{"formula": "4H-SiC", "sg": "P63mc", "case": "Cr on Si's site, 4H polytype, charge -2, spin 2, on the quasi-cubic site of Si, about C3v symmetry, nucleus: Si with 4 C at 1.83 to 1.92 Å, 3.09 Å from the atom with the most spin, mean of 3 alike", "xc": "PBEsol on HSE06 geometries", "atomic spin population (Voronoi partitioning) [electrons]": 0.040}
{"formula": "elemental silicon", "case": "complex formed by the Fe interstitial and the H interstitial (Feᵢ–Hᵢ), charge 0, spin 3/2, about Cs symmetry, nucleus: Fe with 9 Si at 2.39 to 2.88 Å, part of the defect and with the most spin", "xc": "PBEsol on HSE06 geometries", "atomic spin population (Voronoi partitioning) [electrons]": 2.156}
{"formula": "low quartz (silicon(IV) oxide)", "case": "complex formed by the H interstitial and an O interstitial (Hᵢ–Oᵢ), charge 0, spin 1/2, about C1 symmetry, nucleus: Si with 4 O at 1.60 to 1.64 Å, 2.68 Å from the atom with the most spin", "xc": "PBEsol on HSE06 geometries", "atomic spin population (Voronoi partitioning) [electrons]": -0.001}
{"formula": "monoclinic HfO2", "sg": "P21/c", "case": "Co on Hf's site, charge -1, spin 2, about C1 symmetry, nucleus: Hf with 7 O at 2.04 to 2.26 Å, 3.81 Å from the atom with the most spin", "xc": "r²SCAN on HSE06 geometries", "atomic spin population (Voronoi partitioning) [electrons]": 0.009}
{"formula": "β-trisilicon tetranitride", "case": "complex formed by a substitutional B impurity at the Si site and a substitutional P impurity at the Si site (B_Si–P_Si), charge -1, spin 1/2, about C1 symmetry, nucleus: P with 4 N at 1.67 to 1.79 Å, part of the defect and with the most spin", "xc": "PBEsol on HSE06 geometries", "remark": "this charge is never the stable one", "atomic spin population (Voronoi partitioning) [electrons]": 0.331}